DFT results

Task: estimate the r2SCAN+U result for NaMn2H2Si3BO11 (space group P-1).
Answer: effective density of valence states at 300 K 2.5e+20 per cm³, distance to the next valence band of its spin 0.07 eV and distance to the valence top of the other spin 1.79 eV

Q: What does DFT (r2SCAN) give for SrCu2(TeO3)2Cl2 (space group P2_1)?
A: The effective density of valence states at 300 K is 2.8e+20 per cm³, the distance to the next valence band of its spin is 0.05 eV and the distance to the valence top of the other spin is 0.14 eV.

Task: estimate the DFT (r2SCAN) result for LiBa4Pu3O12 (space group C2/m).
Answer: effective density of valence states at 300 K 8.3e+19 per cm³, distance to the next valence band of its spin 0.19 eV and distance to the valence top of the other spin 0.19 eV

Task: estimate the DFT (r2SCAN) result for Gd3AmZr4O14 (space group R-3m).
Answer: effective density of valence states at 300 K 9.4e+20 per cm³, distance to the next valence band of its spin 0.12 eV and distance to the valence top of the other spin 1.82 eV

Task: estimate the r2SCAN+U result for CsCeIn2I6 (space group R3).
Answer: effective density of valence states at 300 K 1.3e+19 per cm³, distance to the next valence band of its spin 0.55 eV and distance to the valence top of the other spin 0.01 eV

Q: What does DFT (r2SCAN) give for Tl2AgPu3O12 (space group C2/m)?
A: The effective density of valence states at 300 K is 2.2e+20 per cm³, the distance to the next valence band of its spin is 0.41 eV and the distance to the valence top of the other spin is 0.03 eV.

Task: estimate the DFT (r2SCAN) result for KLiRuF6 (space group P312).
Answer: effective density of valence states at 300 K 2.4e+21 per cm³ and distance to the valence top of the other spin 0.75 eV

Task: estimate the r2SCAN+U result for Ag2MnAuCl8 (space group P-1).
Answer: effective density of valence states at 300 K 1.4e+20 per cm³, distance to the next valence band of its spin 0.02 eV and distance to the valence top of the other spin 0.10 eV